First-principles data

scalar-relativistic r2SCAN predicts that a pair of neutral V and Nb atoms in vacuum (interaction energy as a fraction of the bare internuclear repulsion, lowest state identified) (remark: not checked against measurements) has an interatomic screening function at 0.25 Å separation of 0.180, an interatomic screening function at 0.3 Å separation of 0.143, an interatomic screening function at 0.35 Å separation of 0.112, an interatomic screening function at 0.4 Å separation of 0.0886, an interatomic screening function at 0.45 Å separation of 0.0716 and an interatomic screening function at 0.5 Å separation of 0.0584. scalar-relativistic r2SCAN gives a pair of neutral Ne and Os atoms in vacuum (interaction energy as a fraction of the bare internuclear repulsion, lowest state identified) (remark: not checked against measurements; lacks spin-orbit coupling, which matters here) an interatomic screening function at 0.9 Å separation of 0.0105, an interatomic screening function at 1 Å separation of 0.00742, an interatomic screening function at 1.1 Å separation of 0.00516, an interatomic screening function at 1.2 Å separation of 0.00356, an interatomic screening function at 1.3 Å separation of 0.00246 and an interatomic screening function at 1.4 Å separation of 0.00172. scalar-relativistic r2SCAN predicts that a pair of neutral K and Tc atoms in vacuum (interaction energy as a fraction of the bare internuclear repulsion, lowest state identified) (remark: not checked against measurements; r2SCAN's free Tc atom has a configuration that isn't the lowest in CCSD(T)) has an interatomic screening function at 0.9 Å separation of 0.0143, an interatomic screening function at 1 Å separation of 0.0101, an interatomic screening function at 1.1 Å separation of 0.00713, an interatomic screening function at 1.2 Å separation of 0.00512, an interatomic screening function at 1.3 Å separation of 0.00370 and an interatomic screening function at 1.4 Å separation of 0.00263. scalar-relativistic r2SCAN predicts that an isolated pair of neutral He and S atoms (lowest electronic state found, the interaction energy over the bare nuclei's repulsion) (remark: not checked against measurements) has an interatomic screening function at 1.2 Å separation of 0.00838, an interatomic screening function at 1.3 Å separation of 0.00707, an interatomic screening function at 1.4 Å separation of 0.00649, an interatomic screening function at 1.5 Å separation of 0.00637, an interatomic screening function at 1.6 Å separation of 0.00652 and an interatomic screening function at 1.8 Å separation of 0.00423.